Simulation summary

1. tetragonal InBS₂ (I4/mcm): an independent-particle absorption spectrum (r2SCAN, shifted to HSE06's gap) calculated energy of the absorption threshold above the fundamental gap 1.40 eV, Δn at 589 nm 0.820, index of refraction n for 589 nm light 3.21
2. marcasite ferrous disulfide, temperature: 600, bands: hse06, doping: 21: Boltzmann transport with scattering in proportion to the density of states (r2SCAN's bands fitted to HSE06's, with spin-orbit coupling) S (n-type, 10²¹ cm⁻³, 600 K, 1/τ ∝ DOS) -48 μV K⁻¹, Seebeck coefficient at 600 K and a hole concentration of 10²¹ cm⁻³ with a scattering rate proportional to the density of states 11 μV K⁻¹
3. trigonal SrZnBiH (P3m1): HSE06 hybrid DFT calculated E_gap 1.07 eV
4. layered perovskite Sr2RuO4 (I4/mmm), double counting: following, bands: r2scan, kelvin: 600, wavelength: 633: r2SCAN+DMFT at 600 K with no U on the anions, paramagnetic lowest plasmon energy ħω_p from DMFT (highest-conductivity or averaged polarization) 1.60 eV
5. tetragonal TiW₃Si₈ (P4/mmm): r2SCAN meta-GGA bulk modulus B 212 GPa
6. PbGeTeSe (Pmn21): HSE06 hybrid DFT calculated E_gap 0.62 eV
7. cubic technetium (Tc) (Pm-3n): r2SCAN meta-GGA magnetization M 0.00 μB/atom
8. Mn7RuO16 (Cmmm): r2SCAN+U enthalpy of formation -1.76 eV atom⁻¹
9. orthorhombic Nb₃W (Cmmm): r2SCAN meta-GGA shear modulus 40 GPa, tensile modulus 113 GPa
10. orthorhombic CoZn (Pmma): r2SCAN meta-GGA enthalpy of formation 0.03 eV atom⁻¹
11. hexagonal SrZnOTe (P6₃mc): r2SCAN meta-GGA atomic volume 23.5 Å^3/atom
12. tetragonal Ta₃Tc (P4/nmm), spin-orbit: if heavy: the Boltzmann equation for a metal (r2SCAN, scaled by Ziman's formula, with PBEsol's spin-orbit correction) electron-phonon resistivity at 77 K in the Ziman approximation 1.55 μΩ·cm
13. Fe2CoNi (Fm-3m): G0W0@PBEsol G0W0/PBEsol hot-electron lifetime at 2 eV 2.0 fs, inelastic mean free path λ for electrons at 2 eV from one-shot GW with a PBEsol starting point 1.5 nm, inelastic mean free path λ for electrons at 5 eV from one-shot GW with a PBEsol starting point 1.1 nm, hole lifetime at 2 eV (G0W0 on PBEsol) 3.1 fs, hole λ_inel (2 eV, G₀W₀ on PBEsol) 0.5 nm, IMFP of majority-spin electrons relative to minority-spin electrons at 2 eV (single-shot GW, PBEsol orbitals) 21.2
14. ZnO (P42/mnm), temperature: 300: Boltzmann equation in r2SCAN average κL at room temperature (BTE, r2SCAN) 25.79 W/(m·K), worst-direction phonon thermal conductivity kph at room temperature (Boltzmann transport, r2SCAN) 24.26 W/(m·K), max-to-min anisotropy ratio of the phonon thermal conductivity at room temperature from r²SCAN BTE calculations 1.19, mean relative phonon linewidth at room temperature (BTE, r2SCAN) 1.55 %, Wigner coherence term as a fraction of the total lattice thermal conductivity at room temperature (r2SCAN, Boltzmann transport) 0.76 %; vs lab value: ZnO (hexagonal, P63mc): thermal conductivity = 54 W/(m K) (300 K, mean over crystal axes)
15. tetragonal TaNb₂Sn (P4/mmm): r2SCAN meta-GGA bulk modulus B 173 GPa
16. tetragonal Hf₂Ni₂Sn (P4₂/mnm), (310) facet, spin-unpolarized: r2SCAN meta-GGA surface formation energy 2.00 J/m²
17. LiSi2As3 (Cmc21): DFT-LDA ρ_calc 3.82 g/cm3
18. monoclinic Li₄Al₈Nb₃VN₁₆ (P2₁), (103) facet: r2SCAN meta-GGA surface formation energy 1.91 J/m²
19. MgGa2SiN4 (I-42m), (110) surface: r2SCAN meta-GGA surface formation energy 2.15 J/m²
20. orthorhombic Zr₆S (F222), wavelength: 633, thickness: 10: r2SCAN meta-GGA minimum plasma energy over polarizations 0.93 eV, intermediate-to-maximum principal plasma frequency ratio 1, reflectance (633 nm) 58 %, plasmonic FOM (−Re ε/Im ε) at 633 nm 0.10, CIELAB lightness 80, a* value 1
21. P-aurous bromide: HSEsol calculated minimum direct band gap 2.70 eV, ρ_calc 7.89 g/cm3; vs lab value: AuBr (tetragonal): density = 8.2 g/cm³ (298 K)
22. Mg7Si2Bi2 (R-3m), temperature: 900, bands: hse06, carriers: holes, doping: 19: perturbation theory (r2SCAN) high-frequency dielectric constant used as input to AMSET 13.9
23. orthorhombic WRhPt (Imm2): r2SCAN meta-GGA enthalpy of formation -0.31 eV atom⁻¹
24. triclinic (BF₃)(PF₃) (P1), (101) facet: r2SCAN+rVV10 surface formation energy 0.10 J/m²